DFT results

Compound	Space group	Functional	Remark	Bulk modulus K [GPa]
In2Cu2SeS3	C2	DFT-PBEsol	-	73
GaSc3O	Pmmm	DFT-HSE06	-	100
Sc2Cu2Zn	P4/mbm	MACE-MPA-0 (machine-learned potential)	-	71
Mn6MoTi5	Immm	DFT-r2SCAN	-	210
Sn3Ru2Fe	Imma	PET-OMat-S (machine-learned potential)	-	125
Zr2Cu4Te5S	Cm	PET-OMAD-S (machine-learned potential)	-	46
Ni6Sc2Si	P-3m1	DFT-PBEsol	-	171
Y2MgTe4	C2/m	PET-OMat-S (machine-learned potential)	-	32
Sn2Zn2CaSr	P3m1	DFT-r2SCAN	doubtful: it relaxed to a cell whose proportions differ from the given one's by over 8%	44
Al2Pd8Sb	C2/m	PET-MAD-S 1.6 (machine-learned potential)	-	138
In2CuNiPd	P3m1	MACE-MPA-0 (machine-learned potential)	-	91
Rb2CuAgHfTe4	C222	DFT-PBEsol	-	23
Pd7Nb	I4/mmm	PET-MAD-S 1.6 (machine-learned potential)	-	173
YGa4ScN6	C2/m	PET-MAD-S 1.6 (machine-learned potential)	-	214
CdBeSSe	P3m1	DFT-PBEsol	-	63
Pt2HfS6	R-3	rVV10	-	41
In2Ni2Ca	P-1	DFT-r2SCAN	-	71
HgCdMgTe3	Cm	DFT-PBEsol	-	39
Y3Sc3C2	C2	DFT-HSE06	-	64
GaIn6As3Sb4	Cm	PET-MAD-S 1.6+D3(BJ) (machine-learned potential)	-	49
KNaBeGeCl6	R3	MACE-MPA-0 (machine-learned potential)	-	13
Cd2Zn2RhY	Imm2	DFT-r2SCAN	doubtful: the cell is unstable against strain in DFT	101
Pb2NaRbAs2	Cm	DFT-PBEsol	-	23
Co4Ni3	Immm	DFT-PBEsol	-	237
Ga5N2P3	Imm2	DFT-PBEsol	-	106
V5NbC4	P4/m	DFT-r2SCAN	-	288
Al2Mo3W3	R32	PET-MAD-S 1.6 (machine-learned potential)	-	206
RhCoV3Nb3	R3	HISS	-	226
CaBaAs2	P-6m2	PET-OMat-S+D3(BJ) (machine-learned potential)	-	40
Ga6YLa2	R-3m	DFT-r2SCAN	-	76
Y3Sb2Se	P-3m1	PET-OMAD-S (machine-learned potential)	-	67
In4La3Mg2	C2/m	DFT-PBEsol	-	49